Calculated properties

## SnSi3C2Ge2 in Cm, under biaxial strain of -1% in the (010) plane
DFT-LDA results
calculated band gap E_g: 0.00 eV